Calculated properties

## rutile tin(IV) oxide, Se_O center
r2SCAN meta-GGA results
remark: this charge state isn't settled
Q_Bader(Se), q = +6: 2.03 e
Q_Bader(Se), q = +4: 1.08 e
Q_Bader(Se), q = +1: -0.39 e
Q_Bader(Se), q = 0: -0.73 e

## 4H-carborundum, Se_C center, Wyckoff 2b site, 4-fold coordinated by Si, mean neighbour distance 1.88 Å
r2SCAN meta-GGA results
remark: this charge state isn't settled
Q_Bader(Se), q = +2: -1.55 e
Q_Bader(Se), q = 0: -1.50 e

## wurtzite GaN (space group P63mc), Se on N's site
r2SCAN meta-GGA results
Q_Bader(Se), q = +1: -0.91 e